DFT results

DFT-PBEsol predicts that a 2-atom Ru cluster on bare Ge(100), with buckled dimers (p(2×2)) (lowest form found, including any reaction with the surface) (remark: the same calculation in r2SCAN+rVV10 missed its lab check; an atom lies within the surface; includes the cost of raising sunken adatoms to the surface; it reacts with the surface, and a lower structure may well be missing) has an energy per atom to break the cluster up completely into isolated adatoms on the surface of 0.85 eV. DFT-PBEsol gives a cluster of 3 Cu atoms on α-cristobalite SiO2(101) with 4.9 surface F per nm² (most stable configuration found, no reaction with the surface) (remark: the same calculation in r2SCAN+rVV10 missed its lab check; a cluster changed between flat and heaped in this method; the flat form isn't level) an energy per atom to break the cluster up completely into isolated adatoms on the surface of 1.47 eV, a dissociation energy for loss of one atom as an isolated adatom of 1.72 eV, an excess energy per atom relative to the bulk metal of 2.53 eV and an average binding energy per atom of the supported cluster, free-atom reference (positive = bound) of 1.55 eV. HSE06+D3(BJ)//r2SCAN+rVV10 gives the clean GaN(10-10) surface with an adsorbed Ir_6 cluster (most stable configuration found, no reaction with the surface) (remark: the same calculation in r2SCAN+rVV10 missed its lab check; a larger cell may hold a lower, longer shape; rests on an intact structure that is metastable against reacting with the surface; the program warned about an electronic state; the flat form isn't level) an energy per atom to break the cluster up completely into isolated adatoms on the surface of 1.59 eV, an average binding energy per atom of the supported cluster, free-atom reference (positive = bound) of 5.15 eV and a splitting energy into 4-atom + 2-atom adsorbed clusters of 2.32 eV. DFT-PBEsol predicts that the clean MgO(100) surface with an adsorbed Cu_3 cluster (most stable configuration found, no reaction with the surface) (remark: the same calculation in r2SCAN+rVV10 missed its lab check) has an energy per atom to break the cluster up completely into isolated adatoms on the surface of 0.93 eV, a dissociation energy for loss of one atom as an isolated adatom of 1.19 eV, an excess energy per atom relative to the bulk metal of 1.91 eV and an average binding energy per atom of the supported cluster, free-atom reference (positive = bound) of 2.16 eV. r2SCAN+rVV10 gives a 5-atom Ir cluster on Pt(111) (lowest form found, unreacted with the surface) (remark: this method missed its lab check; includes a change of the slab's own moment; the program warned about an electronic state) an energy per atom to break the cluster up completely into isolated adatoms on the surface of 1.02 eV, a dissociation energy for loss of one atom as an isolated adatom of 1.52 eV, an excess energy per atom relative to the bulk metal of 1.52 eV, an average binding energy per atom of the supported cluster, free-atom reference (positive = bound) of 6.06 eV and a splitting energy into 3-atom + 2-atom adsorbed clusters of 1.95 eV. RPBE gives 2-atom Ag cluster on the Cu(111) surface (most stable configuration found, no reaction with the surface) (remark: the same calculation in r2SCAN+rVV10 missed its lab check) an energy per atom to break the cluster up completely into isolated adatoms on the surface of 0.01 eV, a dissociation energy for loss of one atom as an isolated adatom of 0.01 eV, an excess energy per atom relative to the bulk metal of 0.16 eV and an average binding energy per atom of the supported cluster, free-atom reference (positive = bound) of 1.85 eV. r2SCAN+rVV10 gives a 4-atom Mo cluster on single-layer hexagonal BN (most stable configuration found, no reaction with the surface) (remark: this method missed its lab check) an energy per atom to break the cluster up completely into isolated adatoms on the surface of 2.07 eV, a dissociation energy for loss of one atom as an isolated adatom of 3.23 eV, an excess energy per atom relative to the bulk metal of 3.67 eV, an average binding energy per atom of the supported cluster, free-atom reference (positive = bound) of 2.31 eV and a splitting energy into 2-atom + 2-atom adsorbed clusters of 3.08 eV. rev-vdW-DF2 predicts that a 5-atom Mn cluster on graphene (lowest form found, unreacted with the surface) (remark: the same calculation in r2SCAN+rVV10 missed its lab check; a cluster changed between flat and heaped in this method; the flat form may be barely stable, or a saddle) has an energy per atom to break the cluster up completely into isolated adatoms on the surface of 1.41 eV, a dissociation energy for loss of one atom as an isolated adatom of 1.92 eV, an average binding energy per atom of the supported cluster, free-atom reference (positive = bound) of 1.60 eV and a splitting energy into 3-atom + 2-atom adsorbed clusters of 2.62 eV.